DFT results

DFT-PBE predicts that DyMn4P2 [P42/mnm, tetragonal] has a unit cell dimension a of 7.012 Å and a c lattice constant of 3.692 Å.